monoclinic C₂H₈IN (space group No. 12) by optB88-vdW → lowest zone-center optical phonon frequency (negative if imaginary) 37.33 cm⁻¹
TaMoCo5Ni (space group P4/mmm) by PET-OMat-S (machine-learned potential) → B_0 227 GPa